First-principles data

1. InGaZnO4 (space group P2/m), vacancy of Ga, Ga and Zn ordered in rows, charge -3, atom: Zn with 5 O at 1.96 to 2.09 Å, 3.0 Å from the defect: r²SCAN ΔSCF (remark: such values missed their lab check, which had only other elements) binding-energy shift of the Zn 2p photoemission peak from its position in the defect-free material -1.33 eV, initial-state term of ΔE_B(Zn 2p) (defective minus perfect crystal) -1.34 eV, final-state relaxation contribution to the Zn 2p BE shift from the perfect-lattice value 0.01 eV